First-principles data

TaRh2Pt3 (Fddd, #70) by r²SCAN -> wavelength (dip in reflectance) 460 nm, reflectance (dip in reflectance) 57 %
SrCu7Zn5 (Imm2, #44) by r²SCAN -> interband ε2 (0.5 eV) 108, interband ε2 (0.75 eV) 58, interband ε2 (1 eV) 50, interband ε2 (1.25 eV) 41, interband ε2 (1.5 eV) 25, interband ε2 (2 eV) 11
KPb2ScCl8 (P2/m, #10) by r²SCAN shifted to the HSE06 gap + spin-orbit coupling -> refractive index at long wavelengths 1.89, electronic permittivity 3.58, refractive index at 589 nm 1.95, birefringence at long wavelengths 0.043, birefringence at 589 nm 0.044, Abbe number 20
Hf2Pd8P (Immm, #71) by r²SCAN -> computed band gap with spin-orbit coupling 0.00 eV
NbNi9Sn2 (P4/mmm, #123) by r²SCAN -> computed band gap 0.00 eV
MnFe2 (C2/m) by r²SCAN -> nearest neighbours (Fe–Fe) 2.46 Å, nearest neighbours (Mn–Mn) 2.50 Å
Li2BaSiO4 (P63cm) by r²SCAN -> mean Bader basin volume (Li) 3.0 Å³, mean Bader basin volume (Ba) 24.0 Å³, mean Bader basin volume (Si) 2.8 Å³, mean Bader basin volume (O) 16.8 Å³
RbLiNbCl6 (P-31c, #163) by r²SCAN+rVV10 -> magnetic moment 0.11 μB/atom
La4MgFe (Immm, #71) by r²SCAN -> mean Bader charge (La) 0.53 e, mean Bader charge (Mg) -0.84 e, mean Bader charge (Fe) -1.28 e
ErPdGa2 (Cmcm, #63) by r²SCAN -> shear modulus 56.5 GPa, Young's modulus 145 GPa, Poisson ratio 0.28, density 9.57 g/cm³, hydrostatic bulk modulus 111 GPa, universal anisotropy index 0.52
Rh3Cu2Sb (P-3m1, #164) by r²SCAN -> unscreened plasma energy of free electrons 4.34 eV, least unscreened plasma energy over polarisations 3.84 eV, lowest plasmon 18.86 eV, plasmonic quality −ε1/ε2 at 633 nm 0.02, sunlight absorbed by an opaque piece 43 %, daylight through a 10 nm film 23 %
CaNi6Ge4 (P-6m2, #187) by r²SCAN -> nearest neighbours (Ni–Ge) 2.34 Å, nearest neighbours (Ca–Ge) 2.92 Å
Li2TaSbO6 (R3, #146) by r²SCAN -> field gradient Vzz (Ta) -2.35 ×10²¹ V/m², field gradient's asymmetry (Ta) 0.00, quadrupole coupling size (Ta) 180 MHz, highest NQR line (Ta) 38.6 MHz, field gradient Vzz (Sb) -0.096 ×10²¹ V/m², field gradient's asymmetry (Sb) 0.00
Ba2SrWO6 (Pn-3) by r²SCAN -> volume 15.9 Å³/atom
K3Y2RhO6 (C2/m, #12) by r²SCAN -> formation energy -2.38 eV/atom
KRaAsS4 (P21/m, #11) by r²SCAN+rVV10 -> mean Bader charge (K) 0.85 e, mean Bader charge (Ra) 1.55 e, mean Bader charge (As) 1.18 e, mean Bader charge (S) -0.90 e
copper(II) tantalate (CuTa2O6) (Imm2, #44) by r²SCAN+U -> formation energy -2.61 eV/atom
Zn2PbAs2 (P-3m1) by r²SCAN -> field gradient Vzz (Zn) 1.76 ×10²¹ V/m², field gradient's asymmetry (Zn) 0.00, quadrupole coupling size (Zn) 5.18 MHz, highest NQR line (Zn) 1.55 MHz, field gradient Vzz (Pb) 3.94 ×10²¹ V/m², field gradient's asymmetry (Pb) 0.00
LiSr2CoN2 (P42/mnm, #136) by r²SCAN -> magnetisation 0.22 T
Ti4GeC2S (P-6m2, #187) by r²SCAN -> mean interband ε2 from 800 to 2500 nm 34
Pd3Bi2As2 (P21/c, #14) by r²SCAN -> nearest neighbours (Pd–As) 2.47 Å, nearest neighbours (Pd–Bi) 2.79 Å
C9H10N4O2S (P-1, #2) by HSE -> computed band gap 2.10 eV
TiPd4Cu5 (P-1, #2) by r²SCAN -> states at the Fermi level 0.41 per eV per atom
TaAu3Zn2 (P4/mmm, #123) by r²SCAN -> interband ε2 (3 eV) 15, interband ε2 (5 eV) 5.5